Computed values

formula  theory  remark  ΔE_sub of Ru relative to the most stable Ru state there [eV]  excess energy of the Ru_Ir–V_Ir defect complex over the most favorable Ru state there [eV]
Ru diffusion along the Σ11 (113)[1-10] symmetric tilt grain boundary in fcc Ir  r2SCAN  this method missed its lab check  0.00  1.44